Within PET-MAD-S 1.6 (machine-learned potential), Cd6 S1 Se3 Te2 [P31m] is found to have a transverse speed of sound in a polycrystal of 1.590 km/s and an elastic Debye temperature of 171.1 K.